Calculated properties

| crystal | symmetry | system | method | remark | result |
|---|---|---|---|---|---|
| NaMoO2 | R-3m | (11-20) surface, 7.1 Å film | PBE | - | average DOS within approximately ±0.2 eV of the Fermi level 0.226 states/eV per atom |
| indium monobismuthide | P4/nmm | - | revPBE | doubtful | average DOS within approximately ±0.2 eV of the Fermi level 0.264 states/eV per atom |
| hexagonal close-packed elemental ruthenium (0001) | - | 6.4 Å film | WC | - | average DOS within approximately ±0.2 eV of the Fermi level 0.949 states/eV per atom |
| rock-salt MnO | Fm-3m | (110) surface, 7.9 Å film | PBE | not the ground state | average DOS within approximately ±0.2 eV of the Fermi level 0.471 states/eV per atom; near-EF spin polarization 25.67 %; highest spin magnetic moment among all atomic sites 4.355 Bohr magnetons |
| fluorite-type CoSi2 | Fm-3m | (111) surface, 12.3 Å film | PBEsol | - | average DOS within approximately ±0.2 eV of the Fermi level 0.521 states/eV per atom |
| TiNbO₄ (100) | Cmmm | 6.6 Å film | PBE | - | average DOS within approximately ±0.2 eV of the Fermi level 0.476 states/eV per atom |
| rock-salt TiN | Fm-3m | (110) surface, 9.0 Å film | PBEsol | - | average DOS within approximately ±0.2 eV of the Fermi level 0.398 states/eV per atom |
| Ge₂P₂Te | P-3m1 | 2D slab, 2 layers | rSCAN | - | average DOS within approximately ±0.2 eV of the Fermi level 0.390 states/eV per atom |
| Nb₂CO (10-10) | R-3m | 4.6 Å film | PBE | - | average DOS within approximately ±0.2 eV of the Fermi level 0.683 states/eV per atom |
| NbPSe | Immm | (001) surface, 18.6 Å film | LDA | - | average DOS within approximately ±0.2 eV of the Fermi level 0.528 states/eV per atom |
| Heusler TiRu₂Al | Fm-3m | - | PBE | - | average DOS within approximately ±0.2 eV of the Fermi level 0.879 states/eV per atom; ⟨vF⟩ 3.416 10⁵ m/s |
| NiCuAl₂ (110) | P4/mmm | 4.1 Å film | LDA | - | average DOS within approximately ±0.2 eV of the Fermi level 0.370 states/eV per atom |